Computed values

According to r2SCAN+rVV10, SrO-terminated tetragonal SrTiO3(001), initially bare, with 5.0 O per nm² each replaced by 2 Br (surface unit cell of 1.21 nm²) (remark: a rebuilt layer, which a real surface needn't reach) has a ΔE_vac vs. the unmodified surface (referenced to the potential deep in the slab) of 2.27 eV. According to r2SCAN+rVV10, GaN(0001) with 1.0 × 10¹⁴ HF/cm² adsorbed on an initial termination of 75% Ga–OH and 25% Ga–H2O (surface unit cell of 1.05 nm²) (remark: a rebuilt layer, which a real surface needn't reach; the polar slab has an unscreened field; the starting surface has a lower form) has a ΔE_vac vs. the unmodified surface (referenced to the potential deep in the slab) of 0.53 eV.